First-principles data

the gas-phase ligand exchange Ru(CH3)Cp(CO)2 + Si2H6 → RuHCp(CO)2 + CH3SiH2SiH3
functional: PW6B95-D3(BJ)//ωB97X-D3(BJ)
remark: not checked against measurements
enthalpy of reaction at 298 K: -65.7 kJ mol⁻¹

gas-phase formation of SiBr$_{3}$CH$_{2}$CH$_{3}$ and Zn(C$_{2}$H$_{5}$)Br from SiBr$_{4}$ and Zn(C$_{2}$H$_{5}$)$_{2}$ via ligand exchange
functional: PW6B95-D3(BJ)//ωB97X-D3(BJ)
remark: not checked against measurements
enthalpy of reaction at 298 K: -125.2 kJ mol⁻¹

gas-phase reaction Al(iPr-amd)I2 → Al(CH3CH(CH3)NC(CH3)NCHCH3)I2 + CH3, iPr-amd: N,N'-diisopropylacetamidinate
functional: rev-vdW-DF2//PBE0-D3(BJ)
remark: not checked against measurements
reaction enthalpy at 298 K: 305.9 kJ mol⁻¹

gas-phase reaction SnI4 + NH3 → SnI3(NH2) + HI
functional: r2SCAN-D4//PBE0-D3(BJ)
remark: not checked against measurements
reaction enthalpy at 298 K: 99.5 kJ mol⁻¹

bimolecular gas-phase addition step CH$_{3}$OH + WOCl$_{4}$ → W(CH$_{3}$O)(OH)Cl$_{4}$
functional: CCSD(T)//ωB97X-D3(BJ)
remark: not checked against measurements
enthalpy of reaction at 298 K: -22.0 kJ mol⁻¹

the gas-phase reaction InEt3 + NH3 → InEt2(NH2) + C2H6
functional: r2SCAN-D4//PBE0-D3(BJ)
remark: not checked against measurements
reaction enthalpy at 298 K: -59.3 kJ mol⁻¹

gas-phase protolysis Al(N(CH3)2)3 + CH3OH → Al(N(CH3)2)2(CH3O) + HN(CH3)2
functional: PW6B95-D3(BJ)//ωB97X-D3(BJ)
enthalpy of reaction at 298 K: -47.8 kJ mol⁻¹

gas-phase reaction ScCp2Cl → ScCpCl + Cp
functional: RPBE//PBE0-D3(BJ)
remark: not checked against measurements
reaction enthalpy at 298 K: 338.0 kJ mol⁻¹

the gas-phase reaction Sn(OtBu)4 + H2S → Sn(OtBu)3(SH) + tBuOH
functional: ωB97M(2)//PBE0-D3(BJ)
remark: not checked against measurements
reaction enthalpy at 298 K: -20.9 kJ mol⁻¹

gas-phase reaction SnMe3(OMe) → SnHMe3 + HCHO
functional: ωB97M-V//PBE0-D3(BJ)
remark: not checked against measurements
reaction enthalpy at 298 K: 116.0 kJ mol⁻¹
Gibbs free energy change of the reaction at 298 K and 1 bar: 75 kJ mol⁻¹
Gibbs free energy change of the reaction at 500 K and 1 bar: 44 kJ mol⁻¹
Gibbs free energy change of the reaction at 700 K and 1 bar: 13 kJ mol⁻¹

the gas-phase reaction AlH3 → AlH2 + H
functional: ωB97M(2)//PBE0-D3(BJ)
remark: not checked against measurements
reaction enthalpy at 298 K: 356.1 kJ mol⁻¹

the gas-phase protolysis InCp + HCOOH → In(HCOO) + CpH
functional: PW6B95-D3(BJ)//ωB97X-D3(BJ)
enthalpy of reaction at 298 K: 5.4 kJ mol⁻¹

gas-phase reaction Mo(CH2CHCH2)4 → MoH(CH2CHCH2)3 + CH2CCH2
functional: rev-vdW-DF2//PBE0-D3(BJ)
remark: not checked against measurements
reaction enthalpy at 298 K: 190.6 kJ mol⁻¹

gas-phase reaction SiH3N(C(CH3)(NCH(CH3)2))(CH(CH3)2) → SiH3N(C(CH3)(NCH(CH3)2))(CHCH3) + CH3
functional: CCSD(T)//PBE0-D3(BJ)
remark: not checked against measurements
reaction enthalpy at 298 K: 320.4 kJ mol⁻¹

gas-phase oxidative addition IrCp + SiH2Cl2 → Ir(SiH2Cl)CpCl
functional: CCSD(T)//ωB97X-D3(BJ)
remark: the same calculation in ωB97M-V missed its lab check on transition metals' reaction enthalpies; strong spin-orbit coupling is left out
enthalpy of reaction at 298 K: -329.8 kJ mol⁻¹

gas-phase reaction Co(Me-amd)3 + H2O → Co(OH)(Me-amd)2 + HMe-amd, Me-amd: N,N'-dimethylacetamidinato
functional: r2SCAN-D4//PBE0-D3(BJ)
remark: not checked against measurements
reaction enthalpy at 298 K: 71.1 kJ mol⁻¹